Relaxed structures from a DFT study of an O vacancy near the interface of amorphous SiO2 on β-Ga2O3(-201)

They can include metastable forms and reference structures, such as a clean host or a free molecule. Learned potentials proposed many of the starting structures, and made any amorphous part.

A periodic cell (Ga120O311Si66, charge +1, net moment 1 μB), relaxed in HSE06:
497
Lattice="10.9108 10.5813 0 -10.2616 10.5813 0 0 0 27.0751" pbc="T T T"
Ga -6.479 6.845 0.305
Ga 4.104 6.848 0.304
Ga -2.266 11.187 0.366
Ga 8.321 11.191 0.373
Ga -0.325 2.911 0.664
Ga 1.754 4.78 0.696
Ga -0.001 13.491 0.652
Ga 2.079 15.361 0.691
O -0.81 1.131 0.849
O 3.506 5.183 0.842
O -0.485 11.71 0.843
O 3.831 15.763 0.844
O -4.765 7.19 0.92
O 5.82 7.191 0.919
O -2.54 9.414 0.905
O 8.048 9.416 0.91
O 1.425 3.046 1.125
O -1.614 6.551 1.061
O 1.75 13.624 1.112
O -1.29 17.132 1.053
O -8.195 10.92 1.22
O 2.398 10.917 1.217
Ga -4.208 8.853 1.33
O 0.176 8.9 1.272
Ga 6.38 8.852 1.328
O 0.501 19.481 1.273
O -7.546 8.014 1.385
O 3.04 8.011 1.391
O -3.321 12.232 1.407
O 7.27 12.234 1.419
O -4.293 4.491 1.48
O -5.449 10.124 1.534
O 5.142 10.123 1.543
O -6.148 12.976 1.49
O 4.443 12.977 1.489
O -3.973 15.071 1.474
O -1.516 3.875 1.601
O -1.193 14.455 1.589
O 0.833 5.991 1.704
O 1.159 16.574 1.697
Ga -5.709 14.685 2.217
Ga 4.878 14.687 2.217
Ga -3.148 3.247 2.31
Ga -4.008 6.12 2.345
Ga -1.553 8.476 2.28
Ga -10.111 10.677 2.281
Ga 0.471 10.675 2.276
Ga -4.944 11.809 2.335
Ga 5.644 11.811 2.34
Ga -2.826 13.825 2.296
Ga -3.686 16.699 2.339
Ga -1.228 19.063 2.284
Ga 1.485 7.559 2.43
Ga -7.063 9.625 2.416
Ga 3.523 9.623 2.416
Ga -7.789 12.693 2.412
Ga 2.797 12.692 2.401
Ga 1.811 18.145 2.422
Ga -0.897 5.48 2.548
Ga -0.575 16.064 2.536
O -3.389 8.021 2.983
O 7.197 8.023 2.983
O 0.782 1.543 3.313
O -8.881 9.327 3.333
O 1.706 9.324 3.333
O -1.063 10.071 3.262
O 9.525 10.073 3.27
O 1.106 12.124 3.302
O 2.974 3.699 3.401
O -5.517 5.697 3.39
O 5.071 5.695 3.392
O -0.553 7.301 3.427
O 3.293 14.279 3.393
O -0.232 17.883 3.421
O -2.635 5.341 3.466
O -6.786 11.339 3.465
O 3.801 11.339 3.461
O -4.48 13.465 3.459
O 6.107 13.466 3.466
O -2.311 15.925 3.455
O -3.9 10.698 3.643
O -2.059 2.293 3.673
O -6.054 8.556 3.683
O 4.529 8.556 3.689
O 6.686 10.702 3.654
O -1.738 12.871 3.658
O 0.448 14.98 3.737
O 0.128 4.396 3.751
O 2.314 6.551 3.803
O 2.639 17.137 3.795
Ga -0.361 2.697 4.206
Ga 1.841 4.832 4.24
Ga -2.231 11.198 4.168
Ga 8.356 11.201 4.175
Ga -0.041 13.281 4.184
Ga 2.161 15.42 4.222
Ga -6.547 6.891 4.264
Ga 4.039 6.888 4.265
Ga -4.398 9.064 4.259
Ga 6.187 9.064 4.256
Ga -9.039 9.425 5.225
Ga 1.545 9.421 5.224
Ga -2.806 5.226 5.304
Ga -0.644 7.321 5.291
Ga -6.846 11.52 5.307
Ga 3.74 11.521 5.297
Ga -4.664 13.659 5.264
Ga 5.925 13.666 5.27
Ga -2.484 15.807 5.29
Ga -0.323 17.905 5.284
O -3.302 3.556 5.882
O -1.119 5.654 5.907
O 1.031 7.777 5.868
O -7.37 9.845 5.853
O 3.215 9.847 5.855
O -5.167 11.991 5.88
O 5.416 11.996 5.884
O -2.98 14.14 5.867
O -0.801 16.239 5.898
O 1.35 18.361 5.859
O -3.994 6.415 6.04
O 6.59 6.411 6.037
O -1.851 8.506 6.011
O 8.737 8.51 6.011
O -10.199 10.618 6.026
O 0.374 10.615 6.004
O -2.368 11.297 6.048
O -0.488 2.808 6.083
O 1.688 4.917 6.108
O -6.733 7.037 6.109
O 3.857 7.031 6.113
O -4.563 9.167 6.085
O 6.023 9.165 6.084
O 8.218 11.295 6.06
O -7.997 12.721 6.096
O 2.592 12.721 6.091
O -0.167 13.396 6.061
O -5.815 14.831 6.093
O 4.772 14.847 6.078
O 2.005 15.504 6.091
Ga -1.195 10.04 7.028
Ga 9.401 10.041 7.033
Ga 0.704 1.561 7.085
Ga -2.281 2.46 7.083
Ga 2.9 3.668 7.117
Ga -0.072 4.545 7.112
Ga -5.528 5.8 7.095
Ga 5.059 5.786 7.093
Ga 2.089 6.668 7.089
Ga -3.383 7.927 7.103
Ga 7.208 7.921 7.092
Ga -6.352 8.807 7.121
Ga 4.238 8.8 7.11
Ga -4.166 10.942 7.123
Ga 6.427 10.944 7.116
Ga 1.007 12.147 7.05
Ga -1.964 13.04 7.065
Ga 3.218 14.275 7.088
Ga 0.248 15.131 7.098
Ga 2.41 17.26 7.079
O -1.094 1.218 8.1
O 3.282 5.419 8.127
O 0.546 6.085 8.134
O -5.138 7.557 8.097
O 5.454 7.555 8.093
O -7.906 8.209 8.109
O 2.693 8.207 8.119
O -2.971 9.682 8.084
O 7.607 9.678 8.086
O -5.734 10.363 8.115
O 4.85 10.366 8.112
O -0.769 11.805 8.078
O 1.427 13.902 8.148
O 3.599 16.008 8.113
O 0.863 16.668 8.12
O 1.104 3.316 8.163
O -1.632 3.951 8.172
O -3.486 12.462 8.162
O 7.095 12.455 8.182
O -1.307 14.531 8.157
O -4.487 4.733 8.329
O -2.336 6.823 8.308
O -0.177 8.96 8.261
O -8.565 11.077 8.338
O 1.992 11.072 8.294
O -4.164 15.31 8.331
O -2.015 17.406 8.311
O 0.144 19.543 8.268
O -6.343 13.201 8.39
O 4.246 13.234 8.354
Ga -0.643 7.281 8.823
Ga -0.316 17.861 8.822
Ga -2.805 5.152 8.904
Ga -9.073 9.396 8.862
Ga 1.512 9.393 8.852
Ga 3.665 11.571 8.851
Ga -2.479 15.726 8.892
Ga -6.884 11.531 8.975
Ga -4.659 13.646 8.959
Ga 5.925 13.659 8.957
Ga -1.234 1.326 9.939
Ga 5.301 7.638 9.941
Ga -3.15 9.815 9.948
Ga 7.448 9.792 9.939
Ga -0.909 11.913 9.915
Ga 0.961 3.415 10.033
Ga 3.144 5.513 9.975
Ga -5.306 7.672 9.955
Ga 1.283 14.005 10.015
Ga 3.457 16.114 9.961
O -3.585 8.089 10.413
O 7.003 8.08 10.431
O -1.427 10.245 10.411
O 9.147 10.24 10.431
O -5.764 5.97 10.47
O 4.833 5.961 10.486
O 0.408 1.772 10.595
O 2.633 3.878 10.62
O 0.738 12.355 10.572
O 2.959 14.467 10.606
O -0.735 7.305 10.684
O -6.389 8.913 10.689
O 4.252 8.888 10.728
O 1.35 9.426 10.698
O 3.446 11.742 10.682
O -0.431 17.88 10.686
O 1.641 19.994 10.7
O -2.916 5.186 10.784
O 2.08 6.768 10.807
O -4.277 10.937 10.822
O -7.116 11.724 10.792
O -4.623 13.812 10.817
O 5.937 13.809 10.823
O -2.579 15.771 10.775
O 2.364 17.351 10.766
O -0.209 4.572 10.936
O 6.331 10.875 10.899
O 0.115 15.152 10.93
O 8.633 12.849 11.281
O -1.934 12.86 11.256
Ga -2.601 7.031 11.609
Ga -0.351 9.16 11.597
Ga -2.239 17.587 11.579
Ga -0.033 19.744 11.62
Ga 0.516 6.18 11.685
Ga -7.876 8.368 11.738
Ga 4.577 10.568 11.683
Ga 0.844 16.754 11.688
Ga 2.726 8.364 11.765
Ga -4.513 15.475 11.799
Ga 6.064 15.509 11.793
Ga -8.775 11.278 11.91
Ga 1.795 11.283 11.886
Ga -1.796 4.13 11.973
Ga -5.92 10.449 11.954
Ga -3.839 12.41 11.969
Ga 6.744 12.445 12.003
Ga -6.726 13.377 12.021
Ga 3.854 13.424 12.014
Ga -1.471 14.692 11.96
O -1.919 8.635 12.463
O 8.641 8.621 12.482
O 6.399 6.45 12.628
O -4.211 6.467 12.627
O 3.012 10.034 12.644
O 0.131 10.74 12.636
O 10.693 10.744 12.646
O -7.647 10 12.684
O 5.048 12.132 12.727
O 4.197 4.432 12.828
O 0.73 7.868 12.83
O -5.501 12.169 12.777
O 4.529 15.004 12.841
O 1.002 18.43 12.836
O 1.923 2.308 12.929
O -1.616 5.936 12.938
Ga -1.135 11.976 12.914
Ga 9.43 11.975 12.942
O 2.253 12.885 12.9
O -1.284 16.506 12.942
O 1.432 5.165 13.017
O -6.934 7.279 13.009
O 1.762 15.728 13.013
O 3.729 7.318 13.052
O -4.88 9.367 13.175
O 7.275 14.229 13.173
O -3.292 14.254 13.165
O -0.903 3.09 13.341
O -2.773 11.312 13.327
O 7.766 11.294 13.349
O -0.567 13.668 13.331
Ga -3.103 9.5 13.524
Ga 7.429 9.479 13.501
Ga 3.102 5.701 13.591
Ga 3.424 16.269 13.614
Ga 0.84 3.542 13.734
Ga -5.197 7.634 13.717
Ga 1.168 14.115 13.727
Ga 5.47 7.528 13.796
Si -2.178 6.562 14.408
Si -1.849 17.117 14.401
O -3.197 7.84 14.516
O 7.347 7.819 14.538
Si 0.556 7.884 14.462
Si 0.859 18.461 14.467
Si -3.618 3.855 14.828
Si -3.291 14.424 14.82
O 0.857 9.382 14.949
O -0.807 7.209 15.024
O -0.524 17.816 15.035
O 1.163 19.957 14.951
O -2.802 5.239 15.14
O 1.67 6.865 15.052
O -2.484 15.816 15.149
O 1.954 17.429 15.062
O 0.744 4.199 15.439
O -5.755 7.238 15.4
O 1.065 14.758 15.437
O 4.827 7.26 15.452
O -2.623 13.114 15.512
O 7.958 13.118 15.515
O -4.777 14.549 15.49
O 5.806 14.549 15.499
O 3.145 5.161 15.635
O -1.008 10.978 15.628
O 9.568 10.984 15.624
O 3.455 15.738 15.649
Si 1.506 5.501 15.944
Si 1.813 16.065 15.952
Si -10.115 10.445 16.1
Si 0.48 10.443 16.104
O 1.138 1.142 16.291
O 1.469 11.722 16.301
Si 4.17 4.094 16.403
Si -2.167 11.845 16.399
Si 8.413 11.851 16.403
O -7.049 13.384 16.423
O 3.542 13.382 16.434
Si 4.494 14.68 16.415
Si -5.731 8.033 16.761
Si 4.85 8.05 16.819
O -6.68 9.369 16.831
O 3.903 9.384 16.867
O -3.409 10.929 16.898
O 7.167 10.94 16.905
O -4.206 8.483 17.139
O 6.377 8.498 17.178
Si -8.154 12.582 17.295
Si 2.429 12.592 17.305
O 0.951 5.945 17.363
O 0.509 9.554 17.437
O 1.243 16.5 17.369
O 0.818 20.144 17.437
O -1.374 12.318 17.71
O 9.209 12.316 17.713
O 4.479 4.585 17.917
O 4.808 15.165 17.929
O -6.335 7.145 17.992
O 4.24 7.15 18.031
Si -3.843 9.79 18.006
Si 6.742 9.816 18.031
O -2.522 4.143 18.189
O -7.235 11.634 18.193
O 3.339 11.652 18.223
O -2.188 14.728 18.193
O 1.285 2.935 18.333
Si -6.781 10.108 18.281
Si 3.798 10.129 18.316
O 1.601 13.533 18.333
Si 0.175 6.271 18.75
O -1.445 6.415 18.695
O -1.134 17.004 18.716
Si -5.718 5.914 18.815
Si 4.862 5.899 18.825
O -4.118 6.134 18.82
O -5.232 10.125 18.823
O 5.351 10.149 18.847
O -3.802 16.706 18.82
Si 0.486 16.851 18.759
Si -2.16 2.734 18.876
Si 0.984 9.21 18.944
Si -1.834 13.313 18.875
Si 1.313 19.79 18.935
O -2.605 9.523 19.023
O 7.984 9.555 19.039
Si -2.693 5.467 19.107
O -8.011 9.449 19.13
Si -2.376 16.045 19.117
O 2.568 9.461 19.155
O 0.748 7.66 19.288
O 1.073 18.24 19.276
O -3.199 12.775 19.567
O 7.391 12.774 19.578
Si 0.611 3.447 19.726
O 0.547 5.058 19.726
Si 0.93 14.032 19.733
O 0.856 15.643 19.743
O -0.052 10.095 19.831
O 0.289 20.675 19.837
O -0.885 2.845 19.853
O -0.563 13.42 19.859
O 4.293 5.862 20.334
Si -1.596 9.792 20.271
Si 9.006 9.808 20.281
O 4.623 16.478 20.326
O -2.686 4.978 20.645
O -2.382 15.552 20.653
O 1.389 3.063 21.061
O -2.17 11.028 21.113
O 8.452 11.051 21.127
Si -3.33 12.132 21.06
Si 7.277 12.14 21.076
O 1.717 13.645 21.062
O -1.487 8.556 21.31
O -4.78 11.461 21.285
O 5.838 11.451 21.316
O -1.166 19.144 21.311
O -7.276 10.277 21.726
O 3.333 10.276 21.729
Si 4.383 5.575 21.945
Si 4.717 16.173 21.934
Si -3.285 4.362 22.024
Si -2.973 14.925 22.031
O 3.87 12.88 22.138
O -2.943 13.309 22.089
O 7.655 13.327 22.095
Si -6.135 11.396 22.165
Si 4.467 11.401 22.172
O -6.735 12.874 22.163
O -4.536 15.292 22.177
O 6.063 15.313 22.157
Si 2.326 3.334 22.342
Si 2.668 13.918 22.333
O 3.36 15.375 22.335
O 3.022 4.79 22.351
O 0.89 8.796 22.527
O 1.204 19.374 22.538
Si -0.755 8.661 22.761
Si -8.428 9.779 22.818
Si 2.169 9.781 22.811
Si -0.441 19.235 22.765
O -6.072 6.875 22.917
O 4.511 6.868 22.914
O -2.319 4.934 23.172
O -2.004 15.494 23.178
O -9.075 11.169 23.29
O 1.52 11.175 23.273
O -1.293 10.009 23.497
O 9.273 9.993 23.508
O -1.257 7.352 23.572
O -0.942 17.917 23.56
O 1.462 3.093 23.716
O -5.724 11.099 23.696
O 4.847 11.121 23.716
O 1.815 13.673 23.714
O -7.534 9.192 24.022
O 3.053 9.196 24.024
Si -2.314 6.236 24.129
Si -1.996 16.803 24.126
O -3.848 6.665 24.241
O 6.733 6.651 24.242
Si 0.918 1.718 24.386
Si -5.364 7.186 24.376
Si 5.222 7.188 24.368
Si 1.266 12.297 24.381
O -5.07 8.769 24.646
O 5.526 8.772 24.61
Si -6.196 9.895 24.644
Si 4.396 9.894 24.643
O -0.66 1.597 24.731
O -0.309 12.18 24.739
Si -1.251 10.833 24.885
Si 9.318 10.828 24.889
O -1.874 5.816 25.608
O -6.289 6.677 25.581
O 4.295 6.697 25.579
O -2.567 11.325 25.647
O -1.549 16.392 25.604
O 8.004 11.317 25.656
O -8.597 12.004 25.807
O 2.023 11.991 25.794
O -0.666 9.707 25.917
O 9.917 9.714 25.924
O 4.086 10.436 26.136
O -6.515 10.468 26.124
O 0.226 7.235 26.317
O -8.794 9.378 26.333
O 1.795 9.371 26.334
O 0.549 17.821 26.31
O 0.112 4.644 26.725
Si 0.363 8.785 26.698
Si 2.587 10.738 26.664
Si -8.012 10.751 26.665
O 0.441 15.228 26.718
Si 0.686 19.369 26.698
Si -0.807 6.049 26.772
Si -0.481 16.632 26.766

A periodic cell (Ga120O311Si66), relaxed in HSE06:
497
Lattice="10.9108 10.5813 0 -10.2616 10.5813 0 0 0 27.0751" pbc="T T T"
Ga 4.105 6.85 0.304
Ga -6.482 6.851 0.312
Ga -2.266 11.188 0.375
Ga 8.321 11.193 0.375
Ga -0.325 2.912 0.67
Ga 1.755 4.781 0.7
Ga 0 13.489 0.662
Ga 2.079 15.363 0.698
O -0.808 1.131 0.848
O 3.507 5.183 0.836
O -0.483 11.709 0.844
O 3.831 15.765 0.843
O -4.766 7.194 0.924
O 5.822 7.193 0.915
O -2.541 9.414 0.91
O 8.047 9.418 0.909
O 1.428 3.043 1.119
O -1.616 6.552 1.062
O 1.753 13.624 1.112
O -1.294 17.128 1.051
O -8.193 10.918 1.219
O 2.399 10.916 1.216
Ga -4.209 8.856 1.343
O 0.175 8.9 1.274
Ga 6.379 8.855 1.335
O 0.498 19.483 1.274
O -7.549 8.016 1.391
O 3.039 8.014 1.387
O -3.322 12.235 1.411
O 7.267 12.239 1.415
O -4.296 4.493 1.481
O -5.451 10.127 1.54
O 5.14 10.127 1.54
O -6.146 12.975 1.491
O 4.443 12.979 1.492
O -3.971 15.07 1.472
O -1.52 3.88 1.596
O -1.194 14.457 1.589
O 0.831 5.997 1.698
O 1.156 16.58 1.695
Ga -5.707 14.686 2.218
Ga 4.878 14.689 2.224
Ga -3.149 3.25 2.313
Ga -4.011 6.121 2.349
Ga -1.554 8.478 2.286
Ga -10.111 10.677 2.284
Ga 0.473 10.674 2.283
Ga -4.944 11.81 2.344
Ga 5.644 11.812 2.345
Ga -2.825 13.827 2.305
Ga -3.683 16.699 2.336
Ga -1.229 19.066 2.288
Ga 1.487 7.561 2.432
Ga -7.063 9.626 2.426
Ga 3.525 9.625 2.421
Ga -7.788 12.694 2.413
Ga 2.798 12.694 2.408
Ga 1.809 18.144 2.433
Ga -0.575 16.065 2.541
Ga -0.9 5.483 2.552
O -3.389 8.021 2.988
O 7.199 8.022 2.981
O 0.782 1.546 3.308
O -8.882 9.328 3.337
O 1.707 9.326 3.333
O -1.063 10.072 3.264
O 9.524 10.076 3.268
O 1.107 12.126 3.303
O 2.972 3.702 3.394
O -5.519 5.699 3.393
O 5.071 5.697 3.383
O -0.554 7.302 3.427
O 3.293 14.283 3.395
O -0.231 17.885 3.422
O -2.637 5.341 3.466
O -6.786 11.341 3.469
O 3.802 11.341 3.463
O -4.48 13.466 3.462
O 6.106 13.468 3.468
O -2.311 15.922 3.455
O -3.895 10.695 3.643
O 6.692 10.698 3.646
O -2.055 2.291 3.665
O 0.131 4.393 3.74
O -6.049 8.553 3.685
O 4.537 8.552 3.68
O -1.732 12.868 3.656
O 0.455 14.976 3.731
O 2.32 6.548 3.794
O 2.643 17.132 3.795
Ga -0.361 2.698 4.209
Ga 1.841 4.833 4.241
Ga -2.229 11.198 4.177
Ga 8.357 11.202 4.18
Ga -0.039 13.282 4.196
Ga 2.162 15.418 4.238
Ga -6.546 6.891 4.277
Ga 4.043 6.887 4.266
Ga -4.397 9.065 4.27
Ga 6.191 9.063 4.261
Ga -9.042 9.428 5.236
Ga 1.544 9.426 5.229
Ga -2.811 5.233 5.309
Ga -0.649 7.327 5.295
Ga -6.848 11.521 5.315
Ga 3.74 11.524 5.305
Ga -4.664 13.661 5.271
Ga 5.922 13.67 5.276
Ga -2.485 15.811 5.296
Ga -0.325 17.908 5.291
O 3.219 9.845 5.846
O -3.301 3.559 5.874
O -1.12 5.656 5.897
O 1.032 7.776 5.856
O -7.368 9.843 5.851
O -5.164 11.99 5.876
O 5.42 11.996 5.876
O -2.976 14.138 5.86
O -0.796 16.236 5.887
O 1.353 18.359 5.856
O -4 6.422 6.04
O 6.586 6.418 6.026
O -1.855 8.514 6.009
O 8.731 8.517 6.001
O -10.204 10.622 6.025
O 0.374 10.621 6.005
O -0.488 2.813 6.08
O 1.684 4.917 6.102
O -6.737 7.04 6.117
O 3.855 7.032 6.108
O -4.565 9.17 6.091
O 6.023 9.168 6.083
O -2.368 11.3 6.052
O 8.219 11.302 6.058
O -8 12.723 6.094
O 2.59 12.727 6.09
O -0.166 13.399 6.067
O -5.818 14.835 6.086
O 4.767 14.851 6.083
O 2.003 15.507 6.101
Ga -1.196 10.045 7.037
Ga 9.395 10.044 7.042
Ga 0.7 1.563 7.093
Ga -2.283 2.465 7.085
Ga 2.899 3.671 7.119
Ga -0.074 4.549 7.111
Ga -5.534 5.804 7.107
Ga 5.059 5.79 7.098
Ga 2.087 6.671 7.085
Ga -3.386 7.933 7.112
Ga 7.206 7.924 7.099
Ga -6.358 8.81 7.134
Ga 4.238 8.803 7.114
Ga -4.168 10.948 7.133
Ga 6.425 10.949 7.122
Ga 1.01 12.151 7.063
Ga -1.966 13.048 7.074
Ga 3.215 14.274 7.105
Ga 0.242 15.138 7.113
Ga 2.401 17.264 7.096
O -1.092 1.227 8.099
O 3.276 5.418 8.115
O 0.54 6.09 8.122
O -5.141 7.56 8.103
O 5.452 7.557 8.088
O -7.914 8.217 8.114
O 2.687 8.21 8.105
O -2.972 9.688 8.089
O 7.612 9.684 8.08
O -5.737 10.368 8.115
O 4.847 10.371 8.099
O -0.768 11.808 8.082
O 3.595 16.011 8.124
O 0.853 16.677 8.127
O 1.103 3.32 8.161
O -1.635 3.961 8.164
O -3.49 12.469 8.162
O 7.092 12.467 8.171
O 1.426 13.905 8.154
O -1.313 14.539 8.157
O -4.486 4.734 8.327
O -2.334 6.826 8.302
O -0.173 8.959 8.255
O -8.564 11.072 8.335
O 2.002 11.072 8.297
O -4.158 15.306 8.318
O -2.008 17.399 8.291
O 0.144 19.538 8.262
O -6.34 13.2 8.382
O 4.248 13.227 8.359
Ga -0.641 7.284 8.829
Ga -2.806 5.157 8.908
Ga -9.085 9.4 8.883
Ga 1.515 9.394 8.858
Ga 3.675 11.562 8.883
Ga -2.482 15.735 8.914
Ga -0.328 17.868 8.851
Ga -6.887 11.534 8.979
Ga -4.663 13.653 8.97
Ga 5.924 13.662 8.967
Ga -1.231 1.337 9.946
Ga 5.303 7.648 9.949
Ga 7.454 9.795 9.945
Ga -0.906 11.916 9.922
Ga 0.967 3.417 10.037
Ga 3.135 5.522 9.967
Ga -5.308 7.673 9.967
Ga -3.15 9.823 9.961
Ga 1.285 14.008 10.028
Ga 3.453 16.117 9.978
O -3.585 8.094 10.411
O 7.016 8.075 10.396
O -1.421 10.244 10.407
O 9.156 10.247 10.417
O -5.763 5.969 10.475
O 4.827 5.961 10.45
O 0.422 1.768 10.582
O 2.64 3.881 10.61
O 0.747 12.351 10.569
O 2.965 14.463 10.607
O -0.737 7.304 10.684
O -6.396 8.919 10.685
O 4.235 8.911 10.686
O 1.346 9.424 10.697
O 3.458 11.736 10.705
O -0.448 17.891 10.706
O 1.622 19.994 10.716
O -2.907 5.198 10.781
O 2.062 6.778 10.771
O -4.274 10.951 10.829
O -7.111 11.726 10.791
O -4.636 13.822 10.823
O 5.946 13.82 10.827
O -2.587 15.768 10.782
O 2.351 17.352 10.772
O -0.198 4.576 10.94
O 6.321 10.904 10.851
O 0.113 15.154 10.923
O -1.929 12.863 11.252
O 8.646 12.878 11.258
Ga -2.595 7.031 11.607
Ga -0.348 9.16 11.601
Ga 0.53 6.183 11.691
Ga -7.89 8.377 11.736
Ga 4.602 10.544 11.732
Ga 0.817 16.762 11.696
Ga -2.282 17.621 11.657
Ga -0.074 19.752 11.661
Ga 2.738 8.364 11.754
Ga -4.523 15.509 11.795
Ga 6.065 15.508 11.81
Ga -8.779 11.283 11.914
Ga 1.806 11.282 11.89
Ga -1.791 4.127 11.968
Ga -5.92 10.458 11.954
Ga -3.839 12.433 11.989
Ga 6.754 12.441 11.995
Ga -6.717 13.39 12.022
Ga 3.857 13.419 12.021
Ga -1.476 14.712 11.972
O -1.921 8.637 12.457
O 8.579 8.675 12.492
O -4.209 6.476 12.624
O 6.364 6.481 12.595
O 3.006 10.031 12.647
O 0.134 10.741 12.636
O -7.647 10.006 12.685
O 10.696 10.758 12.654
O 5.056 12.143 12.73
O 4.204 4.436 12.829
O 0.719 7.862 12.831
O -5.505 12.171 12.783
O 4.521 15.012 12.849
O 0.989 18.425 12.848
O 1.928 2.316 12.92
O -1.615 5.938 12.942
Ga -1.133 11.98 12.897
O 2.253 12.886 12.906
O -1.28 16.485 12.948
O 1.465 5.178 13.018
O -6.93 7.286 12.992
O 3.729 7.336 13.007
Ga 9.418 11.972 12.963
O 1.755 15.729 13.008
O -4.88 9.371 13.176
O -3.292 14.211 13.167
O 7.279 14.257 13.172
O -0.894 3.095 13.336
O -2.764 11.306 13.321
O 7.749 11.325 13.295
O -0.564 13.665 13.331
Ga 7.18 9.505 13.378
Ga -3.101 9.501 13.521
Ga 3.148 5.739 13.595
Ga 3.413 16.284 13.609
Ga 0.851 3.559 13.719
Ga -5.2 7.638 13.709
Ga 5.521 7.741 13.74
Ga 1.167 14.118 13.728
Si -2.174 6.564 14.411
O -3.191 7.844 14.519
Si 0.564 7.875 14.462
Si -1.817 17.049 14.463
Si 0.876 18.421 14.48
O 7.416 7.685 14.59
Si -3.61 3.858 14.826
Si -3.274 14.37 14.824
O 0.871 9.372 14.948
O -0.802 7.207 15.031
O 2.03 17.42 15.045
O 1.157 19.922 14.966
O 1.678 6.863 15.058
O -0.433 17.678 15.075
O -2.8 5.245 15.151
O -2.386 15.687 15.17
O 0.759 4.194 15.433
O -5.753 7.23 15.391
O 4.806 7.31 15.373
O 1.089 14.754 15.442
O -2.648 13.036 15.512
O 7.972 13.119 15.505
O -4.76 14.526 15.496
O 5.819 14.531 15.51
O 3.163 5.159 15.646
O 9.582 10.996 15.611
O -1.014 10.922 15.658
O 3.476 15.714 15.673
Si 1.524 5.494 15.94
Si 1.84 16.062 15.95
Si -10.116 10.432 16.092
Si 0.488 10.417 16.112
O -9.106 11.698 16.284
O 1.46 11.71 16.311
Si 4.184 4.083 16.4
Si -2.175 11.794 16.413
Si 8.416 11.844 16.388
O 3.56 13.346 16.448
O -7.042 13.375 16.423
Si 4.506 14.649 16.424
Si -5.734 8.004 16.762
Si 4.844 8.049 16.76
O -6.679 9.343 16.841
O 3.893 9.386 16.863
O -3.418 10.886 16.92
O 7.17 10.941 16.904
O -4.212 8.442 17.163
O 6.363 8.495 17.162
Si -8.142 12.563 17.285
Si 2.429 12.573 17.311
O 0.957 5.93 17.362
O 0.535 9.522 17.442
O 1.273 16.514 17.364
O 0.803 20.149 17.443
O -1.385 12.288 17.72
O 9.207 12.308 17.707
O 4.493 4.564 17.921
O 4.826 15.126 17.944
O -6.343 7.105 17.984
O 4.244 7.129 17.974
Si -3.85 9.751 18.026
Si 6.737 9.805 18.013
O -2.52 4.134 18.193
O -7.218 11.619 18.186
O 3.311 11.627 18.25
O -2.197 14.711 18.183
O 1.288 2.904 18.331
Si -6.783 10.088 18.286
Si 3.799 10.11 18.318
O 1.604 13.53 18.33
Si 0.18 6.251 18.745
O -1.441 6.402 18.699
Si 0.49 16.848 18.742
O -1.13 16.989 18.689
Si 4.866 5.901 18.797
O -4.117 6.12 18.835
O -5.239 10.089 18.843
O 5.353 10.147 18.843
Si 5.195 16.467 18.816
O -3.796 16.706 18.813
Si -2.161 2.719 18.87
Si -1.84 13.301 18.869
Si 1.301 19.788 18.935
Si 1 9.18 18.95
O -2.609 9.494 19.043
O 7.978 9.54 19.031
Si -2.689 5.457 19.111
O -8.022 9.443 19.133
Si -2.374 16.036 19.096
O 2.585 9.422 19.17
O 0.755 7.632 19.301
O 1.058 18.239 19.279
O -3.203 12.77 19.573
O 7.388 12.769 19.577
Si 0.611 3.422 19.718
O 0.546 5.033 19.719
Si 0.926 14.031 19.724
O 0.856 15.641 19.731
O -0.043 10.067 19.831
O -0.565 13.417 19.849
O 0.28 20.671 19.844
O -0.886 2.824 19.851
O 4.296 5.884 20.313
Si -1.587 9.779 20.274
Si 8.994 9.797 20.274
O 4.62 16.46 20.328
O -2.368 15.548 20.637
O -2.68 4.97 20.652
O 1.386 3.043 21.058
O -2.147 11.03 21.107
O 8.436 11.035 21.126
Si -3.316 12.125 21.064
Si 7.27 12.132 21.072
O 1.705 13.649 21.062
O -1.492 8.549 21.322
O -4.758 11.438 21.305
O 5.827 11.451 21.315
O -1.172 19.138 21.312
O -7.265 10.266 21.725
O 3.324 10.27 21.731
Si 4.388 5.578 21.919
Si 4.716 16.161 21.935
Si -3.284 4.351 22.026
Si -2.966 14.927 22.013
O -6.72 12.869 22.135
O 3.857 12.873 22.135
O -2.936 13.31 22.088
O 7.653 13.316 22.095
O -4.53 15.295 22.147
Si -6.127 11.389 22.163
Si 4.457 11.397 22.17
O 6.063 15.302 22.159
Si 2.338 3.325 22.324
O 3.03 4.783 22.322
Si 2.658 13.914 22.331
O 3.357 15.368 22.342
O 0.882 8.789 22.538
O 1.204 19.37 22.533
Si -0.762 8.655 22.771
Si -8.425 9.773 22.812
Si 2.162 9.776 22.814
Si -0.442 19.236 22.762
O -6.072 6.864 22.917
O 4.511 6.859 22.907
O -2.324 4.924 23.18
O -2.004 15.501 23.165
O -9.069 11.167 23.278
O 1.514 11.169 23.276
O -1.302 10.004 23.505
O 9.281 9.998 23.506
O -1.264 7.345 23.581
O -0.944 17.922 23.564
O 1.487 3.085 23.709
O -5.743 11.109 23.706
O 4.838 11.119 23.714
O 1.807 13.669 23.713
O -7.537 9.187 24.022
O 3.049 9.189 24.024
Si -2.318 6.226 24.137
Si -1.996 16.802 24.123
O 6.731 6.646 24.243
O -3.853 6.652 24.252
Si 0.935 1.713 24.38
Si -5.366 7.184 24.374
Si 5.219 7.183 24.361
Si 1.262 12.293 24.383
O -5.065 8.77 24.617
O 5.524 8.769 24.597
Si -6.198 9.889 24.641
Si 4.392 9.888 24.64
O -0.642 1.596 24.73
O -0.313 12.176 24.742
Si -1.257 10.83 24.892
Si 9.328 10.831 24.889
O -1.875 5.807 25.614
O -6.293 6.694 25.585
O 4.293 6.698 25.576
O -1.546 16.385 25.599
O -2.57 11.324 25.655
O 8.015 11.326 25.654
O -8.575 11.992 25.796
O 2.024 11.988 25.793
O -0.67 9.705 25.921
O 9.918 9.712 25.922
O -6.509 10.442 26.13
O 4.084 10.429 26.134
O 0.222 7.236 26.315
O -8.795 9.372 26.334
O 1.791 9.371 26.332
O 0.543 17.82 26.309
O 0.115 4.644 26.726
Si 0.36 8.784 26.701
Si -8.005 10.74 26.667
Si 2.587 10.735 26.666
O 0.442 15.226 26.72
Si 0.684 19.367 26.701
Si -0.806 6.047 26.778
Si -0.483 16.628 26.767
